Simulation summary

Formula  Space group  Method  Formation enthalpy [eV atom⁻¹]
farringtonite-type Co₃P₂O₈  P2₁/c  PBE+U  -2.2
In₅N₃As₂  I4̄m2  SCAN  0.0